Calculated properties

the reaction HCOOH* → HCO* + OH* on Ru(10-15) precovered with 1.8 PhEt per nm², 1.69 nm² cell, PhEt: ethylbenzene | harmonic transition-state theory on RPBE//rev-vdW-DF2 | log10 kb (s⁻¹ per site, unit coverages) at 300 °C: -0.3
conversion of adsorbed RhCl(CO)2 and adsorbed hydrogen into adsorbed Rh(CO)2 and adsorbed HCl on Rh(111) | harmonic transition-state theory on optB88-vdW//rev-vdW-DF2 (remark: the same calculation in rev-vdW-DF2 missed its lab check on barriers; a ligand is bound by another atom than usual; no saddle, and the path may rise further) | log10 kb (s⁻¹ per site, unit coverages) at 300 °C: 11.4
CH2CH2I(ads) → C2H4(ads) + I(ads) on the Co(0001) surface | harmonic transition-state theory on RPBE//rev-vdW-DF2 (remark: no saddle, as the path falls straight to the products; a reactant or product has no intact minimum) | log10 kb (s⁻¹ per site, unit coverages) at 300 °C: -7.8
dissociation of adsorbed SiH3CH3 into SiH2CH3* and H* on the Co/Si-terminated (100) surface of CoSi at a Cp precoverage of 1.9 nm⁻², lateral cell area: 1.56 nm² | harmonic transition-state theory on RPBE//rev-vdW-DF2 | log10 kb (s⁻¹ per site, unit coverages) at 300 °C: 10.1 | common logarithm of the reaction probability per surface collision from the gas phase at 300 °C, layer blocking not included: -0.6
the reaction CNH* → CN* + H* on Ni/Si-terminated NiSi(111) | harmonic transition-state theory on optB88-vdW//rev-vdW-DF2 (remark: the same calculation in rev-vdW-DF2 missed its lab check on barriers) | log10 kb (s⁻¹ per site, unit coverages) at 300 °C: 1.1
the reaction Si2H6* → SiH3SiH2* + H* on Ni-terminated δ-Ni2Si(100) (axes b < a < c) precovered with 2.9 PF3 per nm², 1.05 nm² cell | harmonic transition-state theory on RPBE//rev-vdW-DF2 (remark: the layer rearranges into a higher form than its reference, and a lower one may exist) | log10 kb (s⁻¹ per site, unit coverages) at 300 °C: 11.6 | common logarithm of the reaction probability per surface collision from the gas phase at 300 °C, layer blocking not included: 0.0
dissociation of adsorbed Si2H6 into 2 adsorbed SiH3 on the Si-terminated Mo3Si(110) surface precovered with 5.9 I per nm², lateral cell area: 1.35 nm² | harmonic transition-state theory on optB88-vdW//rev-vdW-DF2 (remark: the same calculation in rev-vdW-DF2 missed its lab check on clean surfaces' barriers; an adsorbed state may be short-lived; the layer rearranges into a higher form than its reference, and a lower one may exist) | log10 kb (s⁻¹ per site, unit coverages) at 300 °C: 5.9
CH3CH2I* decomposition to CH2CH2I* and H* on the (111) face of iridium carrying 3.1 acetylacetonate groups per square nanometer, 1.61 nm² cell, acac: acetylacetonate | harmonic transition-state theory on optB88-vdW//rev-vdW-DF2 (remark: the same calculation in rev-vdW-DF2 missed its lab check on clean surfaces' barriers; the layer rearranges into a higher form than its reference, and a lower one may exist; an adsorbed state may be short-lived; the layer rearranges into a lower form than its reference; the layer has a lower arrangement that the search missed; the barrier may be too high, as the path starts above the reactants' lowest state; the search may have missed a lower arrangement of the layer) | log10 kb (s⁻¹ per site, unit coverages) at 300 °C: 1.6
H atom transfer from adsorbed AlH(CH3)2Cl to the Al-terminated NiAl(100) surface, leaving Al(CH3)2Cl* | harmonic transition-state theory on optB88-vdW//rev-vdW-DF2 (remark: the same calculation in rev-vdW-DF2 missed its lab check on barriers) | log10 kb (s⁻¹ per site, unit coverages) at 300 °C: 5.3
the reaction Ni(CO)4* → Ni(CO)3* + CO* on Al-terminated Ni2Al3(10-11) | harmonic transition-state theory on optB88-vdW//rev-vdW-DF2 (remark: the same calculation in rev-vdW-DF2 missed its lab check on barriers; a bond is so stretched that an adsorbate may be little more than its pieces) | log10 kb (s⁻¹ per site, unit coverages) at 300 °C: 4.4
the reaction SiF2I2* → SiFI2* + F* on Si-terminated Mo5Si3(110) | harmonic transition-state theory on RPBE//rev-vdW-DF2 (remark: the path may rise further; only an estimate, as no saddle converged) | log10 kb (s⁻¹ per site, unit coverages) at 300 °C: 9.1 | common logarithm of the reaction probability per molecule striking the surface from the gas at 300 °C: -9.1
reaction MoCp(CO)2(NO)* + H* → Mo(CO)2(NO)* + CpH* on Mo(111) | harmonic transition-state theory on optB88-vdW//rev-vdW-DF2 (remark: the same calculation in rev-vdW-DF2 missed its lab check on barriers; the saddle is only one stage's, and another may be higher; DFT didn't follow the whole path) | log10 kb (s⁻¹ per site, unit coverages) at 300 °C: 4.2